Computed values

| compound | symmetry | theory | ΔH<sub>f</sub> [eV/atom] |
|---|---|---|---|
| Cs<sub>2</sub>BaNpO<sub>6</sub> | Fm-3m, #225 | r2SCAN meta-GGA | -2.43 |
| CsPbLaO<sub>3</sub> | P2<sub>1</sub>/m, #11 | r²SCAN+rVV10 | -2.33 |